1. low-density amorphous structure of InGaZnO4 at 4.75 grams per cubic centimetre, In atom (bonded to 5 O and 1 H; to 5 O without the defect; 2.04 Å from the defect) at an O vacancy holding two H (charge 0; as two H on metals; the missing O was bonded to 2 In and 1 Ga; nearest metals Ga at 1.7 Å, In at 2.0 Å, In at 2.4 Å, Ga at 3.3 Å and Zn at 3.8 Å): r2SCAN (remark: such values missed their lab check, which had only other elements; a learned potential made the glass; the sign means little, as η is near 1) ¹¹⁵In quadrupolar coupling constant C_Q 142 MHz, quadrupolar asymmetry 0.95